Relaxed structures from a DFT study of the gas-phase silylation Ni(Me-amd)2 + SiH4 → Ni(Me-amd)(SiH3) + HMe-amd; HMe-amd: N,N'-dimethylacetamidine, Me-amd: N,N'-dimethylacetamidinate

They can include metastable forms and fragments. Learned potentials proposed many of the starting structures.

The products' complex (8 C, 22 H, 4 N, 1 Ni and 1 Si atoms, singlet), relaxed in ωB97X-D3(BJ):
36
pbc="F F F"
Ni -0.716 -0.347 -0.278
C 1.797 3.26 -0.503
H 1.428 3.702 -1.446
H 2.893 3.343 -0.474
H 1.396 3.852 0.33
N 1.368 1.884 -0.327
C 1.68 0.879 -1.192
C 2.903 1.079 -2.045
H 2.704 1.868 -2.787
H 3.756 1.402 -1.432
H 3.179 0.167 -2.585
N 0.92 -0.162 -1.227
C 1.242 -1.32 -2.055
H 2.284 -1.654 -1.927
H 1.06 -1.113 -3.123
H 0.585 -2.145 -1.749
C -3.38 -0.161 1.302
H -4.108 -0.884 1.71
H -3.874 0.359 0.468
H -3.171 0.593 2.085
N -2.193 -0.814 0.808
C -1.42 -1.603 1.551
C -1.713 -2.005 2.973
H -1.434 -3.056 3.141
H -2.772 -1.871 3.226
H -1.113 -1.389 3.662
N -0.314 -1.931 0.898
C 0.807 -2.535 1.578
H 0.56 -3.528 1.996
H 1.206 -1.916 2.405
H 1.626 -2.683 0.858
Si -1.705 1.377 -1.294
H -0.94 1.993 -2.435
H -3.059 1.068 -1.859
H -1.959 2.553 -0.383
H 0.475 1.739 0.131
